An O atom (bonded to 2 In and 1 Ga; 2.50 Å from the defect) at interstitial H (charge -1; as a hydroxyl; nearest metals Zn at 2.4 Å, Ga at 2.4 Å, Zn at 2.7 Å, In at 3.1 Å and In at 3.3 Å) in amorphous-phase InGaZnO4 was studied in r²SCAN (remark: not checked against measurements; a learned potential made the glass; metals trap two of the electrons, and in HSE06 such forms are almost never as stable as charge +1; includes a lasting rearrangement of the glass; without the cell's charged background, about 0.2 eV higher per unit of positive charge; with the core hole its sign may differ), where its initial-state ΔBE(O 1s) vs. the O mean in the defect-free film equals -0.23 eV and its ΔEB(O 1s, initial state) with respect to the same site in the defect-free cell equals 0.13 eV.